Simulation summary

Li4 Mo1 O5 (P$\bar{1}$) was studied in HSE06 hybrid DFT, where its lattice constant a equals 5.042 Å, its lattice constant b equals 5.136 Å and its lattice constant c equals 7.638 Å.

Within r2SCAN meta-GGA, a Fe atom occupying a Si lattice site in fluorite-type CoSi$_2$ (1 in 32) is found to have a lattice constant a of 5.319 Å, a mean distance from the doped site to its 4 nearest neighbours of 2.300 Å and a change in volume per atom of 0.229 %.